First-principles data

## bare monoclinic ZrO2(-111), Cl atom (bonded to Al, and to Zr of the surface; one of 2 alike) of intact adsorbed AlCl3, coverage 0.75 per nm²
r²SCAN+rVV10 results
remark: at best metastable, as a reacted form is lower
Cl–Al bond length: 2.20 angstrom
Cl(adsorbate)-Zr(surface) bond distance: 2.79 angstrom
height relative to the topmost heavy atom of the surface before adsorption: 1.8 angstrom

## clean (111) surface of aluminum, Cl atom (bonded to Al of the surface; one of 2 alike) of the adsorbed product of the step SiH2Cl* → SiH2* + Cl* (earlier: SiH2Cl2 dissociates at its bond to Cl), coverage 0.91 per nm²
r²SCAN+rVV10 results
remark: the product may have lower forms
Cl(adsorbate)-Al(surface) bond distance: 2.19 angstrom
height relative to the topmost heavy atom of the surface before adsorption: 2.5 angstrom